Simulation summary

The reaction W(CO)6 → W(CO)5* + CO on a-SiO$_2$ with an OH site density of 4.1 sites/nm² (1.45 nm² supercell) was studied in optB88-vdW//r2SCAN+rVV10 (remark: r2SCAN+rVV10 missed its lab check on barriers; one patch of a glass that a learned potential made; the slab has a lower form), where its surface reaction barrier starting from the adsorbed state equals 1.29 eV and its E$_{TS}$ relative to the separated reactants equals 0.33 eV.